With r2SCAN, we obtain for wurtzite-derived MoZn3N4 an ε∞ of 7.04, a lowest optical phonon frequency ω_opt(Γ) of 108 cm^-1 and an ω_max(Γ) with LO–TO splitting of 849 cm^-1.
With r2SCAN, we obtain for GaSm3S6 (Cmc21) a G-modulus of 30 GPa and a Young modulus of 79 GPa.
With r²SCAN, from the optical spectrum, we obtain for SnCuDy (P63mc) an intraband plasma frequency of 2.01 eV.
With r2SCAN, we obtain for Ni2Ba2I (P-6m2) a calculated density of 5.67 g/cm³, a ΔE vs. competing phases of 1 meV atom⁻¹, a cohesive energy of 3.56 eV atom⁻¹ and a DOS at EF of 0.26 per eV per atom.